r2SCAN meta-GGA gives monoclinic Ca2Si5N8(1 1 0) surface [Cc] (top layer N (out of SiN2), then Si, from the bulk band edges) an ionization energy of 5.45 eV. HSE06 hybrid DFT gives N substituting for O (NO) in orthorhombic lithium caesium sulphate [Pnma] (4c (0.27, 0.25, 0.73)) (remark: The perfect crystal gains by a distortion that a defect or a carrier set off in another calculation, so it is probably unstable at 0 K, and these numbers are for the undistorted form) a (+1/0) CTL above the VBM of 1.32 eV, a (+1/0) CTL below the CBM of 5.80 eV, a (0/-1) CTL above the VBM of 3.29 eV and a (0/-1) CTL below the CBM of 3.83 eV. r2SCAN meta-GGA predicts that the (001) surface of TiPdSi [Pnma] (ending in Ti over Si) has an E_surf of 2.38 J m-2. r2SCAN meta-GGA predicts that C40 chromium disilicide(10-10) surface [P6_222] (top layer Cr, then 2 Si) has an electron work function of 3.84 eV. In the lab, CrSi2 (P6222) shows a work function of 3.9 eV (approximate mid-value of reported values).